TASK predicts that near-interfacial H_i defect in an a-HfO2/a-In3GaZn2O8 stack (site in a-In3GaZn2O8 at 6.3 Å from interface no. 1, bound to 1 O in the +1 state and to 2 In in the -1 state) (remark: one site in one model; one charge is only metastable; the glass itself may hold the carrier; its depth differs with its charge; the same calculation in HSE06 missed its lab check) has a thermodynamic charge-state transition energy (+1/-1) measured from the valence band top of amorphous In3GaZn2O8 of 2.34 eV.

RPBE-D3//r2SCAN+rVV10 gives RuO4 adsorbed on hydroxylated hexagonal La2O3(0001), with 10.0 OH per nm² (coverage 0.83 per nm², intact) (remark: not checked against measurements; its spin isn't that in which it was relaxed; one of several forms of this termination; the surface is metastable, as it has a lower form) an E_ads (negative for stable adsorption) of -0.75 eV.

r2SCAN+rVV10 predicts that CHF3 adsorbed on Ru(0001), with a quarter layer of O in hcp hollows (2×2) (coverage 0.99 per nm², intact) has a surface deformation energy of 0.01 eV, a ΔE_def of the adsorbate of 0.03 eV, an adsorbate-surface interaction energy E_int at the adsorbed geometry of -0.47 eV, a nonlocal vdW term of the adsorption energy of -0.23 eV, a change in zero-point energy upon adsorption of 0.01 eV and a highest normal-mode wavenumber of the adsorbate in the harmonic approximation of 3128 1/cm.

hybrid DFT (HSE06) predicts that w-ZnO:Mg with Mg at 50% of cation sites, filling adjacent (0001) cation layers successively (monodomain state, Zn24Mg24O48 cell at its equilibrium lattice parameters) (remark: the same calculation in r2SCAN+rVV10 missed its lab check) has a piezoelectric tensor component d33 of 14.5 pm/V, a piezoelectric tensor component d31 of -6.2 pm/V, a piezoelectric tensor component d15 of -8.3 pm/V and an effective piezoelectric coefficient d33,f of a clamped film along c of 7.90 pm/V.

r2SCAN+rVV10 predicts that Mo/Pt(111) (single adatom) has a shortest distance to an Pt atom at the transition state of the lowest-barrier hop of 2.33 Å, an adatom height at the transition state of the easiest hop, relative to the clean surface's outermost atom of 1.62 Å, a net Bader charge at the saddle point of the lowest-energy hopping path of 1.02 e and an unsigned Hirshfeld spin moment of the adatom in the transition state for the easiest hop of 1.15 μB.

RPBE//r2SCAN+rVV10 gives the reaction Al(Me2amd)3* → Al vacancy + Al(Me2amd)3(g) (Me2amd = N,N'-dimethylacetamidinate) at a top Al atom (originally bonded to 3 O and 3 F) on fluorinated alpha-Al2O3(0001), 15.3 F/nm² (A = 1.37 nm² per surface cell) (remark: not checked against measurements; a state may be metastable) an energy required for desorption of the etch product of -0.58 eV.

r2SCAN with half a core hole gives an O atom (neighbours Ga at 1.84 Å (which has 4 O), Ga at 1.86 Å (4 O), Ga at 1.91 Å (5 O)) in non-crystalline Ga2O3 (pristine, quenched model 1, 1 eV broadening, energies calibrated against the measured ZnO peak) (remark: not checked against measurements; a learned potential made the glass) a σ_abs at the only O K-edge peak of 1.45 Mb.

r2SCAN molecular dynamics predicts that the recoil ejection of TiO from the surface of initially bare TiN(100), then modified (N replaced by 2 O: 2.8 per nm²) (kick along the outward normal to the group TiO as a whole, which has 3 Ti-N and 2 Ti-O bonds to the surface and whose Ti lies 1.64 Å below the highest atom, 0.71 nm² cell at 0 K, one trajectory after a recoil of 6.981 eV) has a net potential-energy increase ΔEp after 152.31 fs of 6.10 eV.

DD-r2SCAN predicts that a substitutional Tc impurity at the Ga site in hexagonal GaN (lowest-energy structure taken separately for each charge) (remark: not checked against measurements) has a relaxation volume in charge state 0 of 3.9 Å³, a formation energy sensitivity to equibiaxial tensile strain in the (001) plane for the defect with charge 0, ∂E_form/∂ε of -108 meV/% and a strain derivative of the defect formation energy under uniaxial tension along [100], charge state 0 of -36 meV/%.

B2GP-PLYP-D3(BJ)//ωB97X-D3(BJ) gives the gas-phase dissociative ionization e⁻ + MoFCl4 → MoCl4⁺ + F + 2 e⁻ (remark: not checked against measurements) a thermodynamic threshold energy at 0 K of 11.98 eV.

optB88-vdW//rev-vdW-DF2 gives the reaction NH2* → NH* + H* on Ru/Si-terminated CsCl-type RuSi(110) (remark: the same calculation in rev-vdW-DF2 missed its lab check) an activation barrier relative to the adsorbed reactant of 1.09 eV.

PBE0-D3(BJ) on r2SCAN+rVV10 geometries predicts that the reaction Si-CH3 + H2S → Si-SH + CH4 of one molecule with one Si-CH3 bond in Si27C18O45H54 supercell representing low-k OSG (SiCOH) with 2 terminal methyls per 3 Si (single typical site: bond length 1.83 Å, Si under attack with 3 O and 1 C neighbors, departing C with 3 H and 1 Si neighbors and angles to the bond of 109°, 110° and 113°) (remark: barely checked against measurements; the glass is a bond-switching model; other bonds change too; probably about 0.2 eV too low, to judge by coupled cluster on molecules) has an E(TS) − E(free molecule) − E(empty glass) of 2.24 eV and a barrier to reaction from the molecule's energetically most favourable state beside the bond of 2.66 eV.

DFT (r2SCAN) predicts that C_i in 4H-silicon carbide (No. 186) (4H polytype, charge -2, C1 symmetry, local vibrational mode: the 2nd highest of 2) has an E_kin(atom)/E_kin(mode) for one C at 1.47 Å from the defect C of 0.43, a KE(defect C)/KE(mode) of 0.31, a fraction of the mode's kinetic energy on a Si atom 1.70 Å from the defect's C atom of 0.08 and an angle between the c axis and the displacement of the defect C atom of 53 deg.

r2SCAN+rVV10 with HSE06 band edges gives Cu_In in ordered In0.75Al0.25As (No. 215) (ordered alloy, at the chemical-potential limit that minimizes the defect formation energy, μ_Cu = 0 eV and μ_In = -0.72 eV referenced to the elements) (remark: not checked against measurements) a formation energy (charge -1, Fermi level at VBM) of 1.87 eV, a formation energy (charge -2, Fermi level at VBM) of 2.59 eV and a ΔHf (EF = E_VBM + Eg/2) of 1.35 eV.

LAK on r2SCAN geometries predicts that an In atom (neighbours O at 2.09, 2.12, 2.13, 2.15 and 2.18 Å; nearest metal Zn at 3.03 Å; 6.41 Å from the defect) at an O vacancy holding one H (charge 0; as H on metal; the missing O was bonded to 1 In and 2 Zn; nearest metals Zn at 1.8 Å, Zn at 2.0 Å, In at 2.1 Å, In at 3.2 Å and Zn at 3.3 Å) in In-Zn-O in the amorphous phase (In:Zn at. ratio 1:2) (remark: not checked against measurements; a learned potential made the glass; it may ionize in a larger cell; the isotropic part lacks core polarization; this form is never the stable one in HSE06) has an a_iso(¹¹⁵In) of 124 MHz, a principal value of A(¹¹⁵In) with the smallest magnitude of 121 MHz, a middle eigenvalue of the In-115 hyperfine matrix (ordered by magnitude) of 121 MHz and a largest-magnitude principal value of the ¹¹⁵In hyperfine tensor of 129 MHz.

r2SCAN+rVV10 gives the band of the torsion of NH3 bonded to Al (mixed with the motion of the slab's own bonds; one mode per cell) on (0001) surface of AlN with three quarters of the outermost aluminum atoms bonded to NH2 and the remainder to NH3 (A_cell = 1.0 nm²) (remark: the slab has an unscreened polarization field) a proportion of the band due to the named motion of 50 %.

r2SCAN+rVV10 gives polar orthorhombic (Pca21) Hf0.5Zr0.5O2 with Y on 6.25% of the cation sites and compensating vacancies on 1.56% of the O sites (uniform switching with polar-spacer interchange, (001) film, ε_biax = -3%, one quasirandom Hf15Zr15Y2O63 cell) a transition-state cell volume normalized per cation site of 32.46 Å³ and a calculated band-gap energy (at the transition state) of 4.02 eV.

DFT (r2SCAN) gives an O atom (bonded to 1 In and 2 Zn; 3.46 Å from the defect) at interstitial H (charge +1; as a hydroxyl; nearest metals In at 2.7 Å, In at 2.8 Å, Zn at 2.9 Å, In at 3.2 Å and In at 3.6 Å) in amorphous InGaZnO4 of low density (4.75 g/cm³) (remark: such values missed their lab check; a learned potential made the glass; includes a lasting rearrangement of the glass) a ¹⁷O NMR quadrupolar coupling parameter C_Q of 5.66 MHz and a quadrupolar asymmetry parameter ηQ of 0.10.

r2SCAN+rVV10 predicts that the reaction Si-N + H2 → Si-H + H-N of one molecule with one Si-N bond in hydrogenated amorphous SiCN with 39 atomic percent hydrogen (simulated as Si36N22C28H54) (one site chosen for a low TS energy: bond length 1.79 Å, Si under attack bound to 1 N and 3 C, departing N bound to 3 Si at 106° and 115° from the bond) (remark: this method missed its lab check on reaction energies; the glass is a bond-switching model) has a net reaction energy E_rxn (reference: molecule in vacuum and empty glass matrix, negative values favorable) of 0.17 eV.

r2SCAN+rVV10//rev-vdW-DF2 gives the surface reaction WCl6* + Si* ⟶ WCl5* + SiCl* on the W(110) slab (remark: this method puts whole depositions too far uphill) a reaction energy for separately adsorbed reactants and products of -3.35 eV.

DFT (r2SCAN) gives an O atom (bonded to 2 In and 2 Zn; to 2 In and 1 Zn without the defect; 2.69 Å from the defect) at interstitial H (charge -1; as H on metal; nearest metals Zn at 1.7 Å, In at 1.9 Å, Zn at 2.5 Å, In at 2.9 Å and Zn at 3.2 Å) in amorphous In-Ga-Zn-O (In:Ga:Zn = 1:1:4) (remark: not checked against measurements; a learned potential made the glass; usually not the lowest form at this charge; without the cell's charged background, about 0.2 eV higher per unit of positive charge; with the core hole its sign may differ) an initial-state O 1s core-level binding energy shift relative to the O average in the defect-free film of -0.43 eV and an O 1s binding energy shift without final-state effects, relative to the same atom in the absence of the defect of 0.30 eV.

B2GP-PLYP-D3(BJ)//ωB97X-D3(BJ) gives the gas-phase dissociative ionization e⁻ + MoCpMe → MoCp + CH3⁺ + 2 e⁻ (remark: not checked against measurements) a thermodynamic threshold energy at 0 K of 12.94 eV.

DFT (PBEsol) gives Mg-doped SrHfO3 perovskite (1 Mg replacing Sr per 8 f.u.) (stress-free, space group Pm, pseudocubic axes a ≤ b ≤ c, single domain at 0 K and fixed strain) (remark: not checked against measurements) a relative permittivity εr in the b direction from the D–E chord between ±1 MV/cm of 27.5, an induced dipole moment per unit volume along b in a 1 MV/cm field of 2.34 μC cm⁻² and a stored energy density U under an electric field of 1 MV/cm along b of 1.17 J/cm³.

optB88-vdW//rev-vdW-DF2 predicts that hydrogen abstraction by the Si-terminated NiSi2(111) surface (SiHN(C(CH3)(NCH(CH3)2))(CH(CH3)2)* → SiN(C(CH3)(NCH(CH3)2))(CH(CH3)2)* + H*) (remark: the same calculation in rev-vdW-DF2 missed its lab check) has an activation barrier relative to the adsorbed reactant of 0.48 eV.